First-principles data

An O atom (bonded to 3 Al at 1.80 to 1.88 Å; 2.5 Å from the defect's centre; 1.9 Å into the amorphous Al2O3 from the interface) at an O vacancy (charge 0; 1.0 Å into the amorphous Al2O3 from the interface) in a stack of a-Al<sub>2</sub>O<sub>3</sub> on (-201)-oriented β-Ga<sub>2</sub>O<sub>3</sub> was studied in HSE06 ΔSCF (remark: atoms' shifts narrowly missed their lab check; one small model of the interface; the glass has partly ordered), where its core-level O 1s binding-energy shift (relative to the same atom without the defect) equals 0.05 eV.
A defect pair of zirconium substituting for yttrium and the hydrogen interstitial in cubic Y<sub>2</sub>O<sub>3</sub> [Ia-3] (charge 0, on the Y site with 6 O at 2.28 Å, atom: O with 1 Zr at 2.15 Å and 3 Y at 2.30 to 2.39 Å, 2.1 Å from the defect) was studied in PBEsol ΔSCF on r²SCAN geometries (remark: such values missed their lab check), where its core-level O 1s binding-energy shift (relative to the perfect crystal) equals 0.29 eV.
Within LAK ΔSCF on r²SCAN geometries, an O atom (neighbours Zn at 2.06 Å (which has 4 O), In at 2.14 Å (6 O), In at 2.20 Å (5 O), In at 2.22 Å (5 O); 2.68 Å from the defect) at an O vacancy (charge +2; the missing O was bonded to 2 In and 2 Zn; nearest metals Zn at 2.2 Å, In at 2.5 Å, Zn at 2.6 Å, In at 2.7 Å and Zn at 3.6 Å) in a-In–Ga–Zn–O with cation ratio In:Ga:Zn = 3:1:1 (remark: not checked against measurements; a learned potential made the glass; without the cell's charged background, about 0.2 eV higher per unit of positive charge) is found to have a core-level O 1s binding-energy shift (relative to its element's mean in the defect-free film) of 0.54 eV.
Within HSE06 ΔSCF on r²SCAN geometries, an O atom (neighbours Ga at 1.79 Å (which has 4 O), In at 2.04 Å (5 O), In at 2.27 Å (4 O); 3.27 Å from the defect) at an O vacancy (charge 0; the missing O was bonded to 2 In and 1 Ga; nearest metals In at 1.7 Å, In at 1.9 Å, Ga at 2.0 Å, In at 3.6 Å and In at 3.8 Å) in amorphous In-Ga mixed oxide with a molar In-to-Ga ratio of 2:1 (remark: not checked against measurements; a learned potential made the glass) is found to have a core-level O 1s binding-energy shift (relative to its element's mean in the defect-free film) of -0.60 eV.